Computed values

Compound & Space group & System & Theory & D(E) averaged from about 0.4 eV below to about 0.4 eV above E_F [states/eV per atom] \\
\hline
Ga₂AlN₂P & P3m1 & +1.5% biaxial strain in (0001), no Poisson relaxation & optB88-vdW & 0.064 \\
Ti2GeSi3 & Aem2 & - & LDA & 0.764 \\